According to hybrid DFT (HSE06), the cadmium–phosphorus complex (Cd(In)–P(In)) in zinc-blende InP (#216) (in its lowest form at each charge) (remark: a charge isn't stable at this strain) has a defect level E(0/-1) − Ev, hydrostatic strain with ΔV/V₀ = +1.5% of 1.303 eV and a (0/-1) transition level above the valence band maximum under +2% biaxial (001) in-plane strain, for the lowest-energy orientation of 1.190 eV.